First-principles data

NHN* → N2* + H* on Ir(211) by r²SCAN+rVV10//rev-vdW-DF2 (remark: the same calculation in rev-vdW-DF2 missed its lab check) -> energy barrier for the surface reaction from the adsorbed initial state 0.76 eV
gas-phase dissociation AlMe(OH2) → Al(OH2) + CH3 by CCSD(T)//ωB97X-D3(BJ) (remark: not checked against measurements; a structure keeps a stray imaginary mode) -> bond dissociation energy at 0 K 3.00 eV
the gas-phase dissociative electron attachment e⁻ + Ru(CO)4(N2) → Ru(CO)4⁻ + N2 by PBE0-D3(BJ)//ωB97X-D3(BJ) (remark: not checked against measurements) -> thermodynamic energy threshold E_thr at 0 K -1.56 eV
amorphous In-Zn-O with In:Zn = 5:1, O atom (bonded to 4 In; 3.37 Å from the defect) at an O vacancy holding two H (charge +2; as one H on metal and a hydroxyl; the missing O was bonded to 3 In; nearest metals In at 2.1 Å, In at 2.1 Å, In at 2.3 Å, In at 3.4 Å and In at 3.6 Å) by r2SCAN (remark: not checked against measurements; a learned potential made the glass; includes a lasting rearrangement of the glass; without the cell's charged background, about 0.2 eV higher per unit of positive charge; with the core hole its sign may differ) -> ΔEB(O 1s, initial state) with respect to the pristine-film O average 0.04 eV, O 1s binding energy shift in the initial-state approximation, relative to the same atom without the defect 0.07 eV
gas-phase reaction ZrCl4 + H2O → ZrCl3(OH) + HCl by ωB97M(2)//PBE0-D3(BJ) (remark: not checked against measurements; the barrier from the reactants' complex may be much higher) -> one-step activation enthalpy at 298 K relative to the separated reactants 15.7 kJ/mol
gas-phase ion-pair process e⁻ + HONO → NO⁺ + OH⁻ + e⁻, parent molecule: nitrous acid by PBE0-D3(BJ)//ωB97X-D3(BJ) (remark: not checked against measurements) -> thermodynamic energy threshold E_thr at 0 K 10.08 eV
diamond cubic Si (Fd-3m), interstitial Ru, in its lowest form at each charge by r2SCAN (remark: the spin is unsure; one charge would lose its carrier to a band) -> trap level Et − Ev (+/0) -0.05 eV, rate of change with pressure of ET − EV for the (+1/0) level 0 meV/GPa, pressure coefficient of the depth of the (+1/0) charge transition level below the conduction band edge -17 meV/GPa [experimental value: Si (Fd-3m): defect level above the valence band = 0.26 eV (for Ru, donor, interstitial (uncertain))]
zinc-blende GaAs, interstitial Mo, neutral defects at 1e20 cm⁻³ by PBEsol (partly with r²SCAN force constants) + T-matrix and Boltzmann transport (remark: the same calculation in r2SCAN missed its lab check; from a small supercell, whose images affect the defect strongly; the force constants are rough) -> reduction in lattice thermal conductivity at 300 K 50 %, defect-induced thermal resistivity at 300 K 27 m K/kW
monoclinic HfO2, Sn incorporated on the Hf sublattice, ground-state configuration in each charge state by HSE06 (remark: not checked against measurements) -> trace of the relaxation volume tensor for q = -2, EF at the VBM 15.1 Å3, relaxation volume for q = -2, EF at the CBM 15.0 Å3, dE_f/dε_∥ ((001) biaxial strain, tension positive, charge state -2, EF = E_VBM) -288 meV/%, ∂E_form/∂ε for [100] uniaxial loading with free lateral relaxation, tensile strain positive, charge -2, Fermi energy at the VBM -165 meV/%
reaction CN* → C* + N* on Si-terminated hexagonal MoSi2(10-11) by harmonic transition-state theory on rev-vdW-DF2 (remark: this method missed its lab check on barriers; the surface itself rearranges; a much lower path may exist) -> base-10 logarithm of the forward reaction rate constant in s⁻¹ at 200 °C -8.2, base-10 logarithm of the forward reaction rate constant in s⁻¹ at 300 °C -4.6, base-10 logarithm of the forward reaction rate constant in s⁻¹ at 400 °C -2.0
Cu at the (10-13)[1-210] symmetric tilt grain boundary in hcp Ru, substituting for Ru, 1.5 solute atoms per nm² by PBEsol + Landauer transport (remark: the same calculation in r2SCAN missed its lab check on pure metals' clean boundaries; may not be converged) -> segregation-induced change in GB specific resistance 0.058 fΩ m², AR 0.378 fΩ m², mean reflection coefficient for electrons 39.9 %, areal Landauer conductance 1.053 ×10¹⁵ S/m²
vacuum-separated ZrO2 (100) slab containing 6 cation planes and constructed from the non-centrosymmetric orthorhombic structure (space group Pca2_1), gadolinium substituted for zirconium in the outermost cation layer, 2 Gd and 1 oxygen vacancy per 51 Å² (1×2) cell, bare surfaces, polar axis along c by r²SCAN+rVV10 (remark: not checked against measurements; the doped film is only metastable) -> doping reaction energy (reactant: bixbyite Gd2O3, by-product: monoclinic ZrO2) 0.145 eV per Gd, dopant-induced shift in the vacuum-level step ΔE_vac (dopant side minus far side) -0.78 eV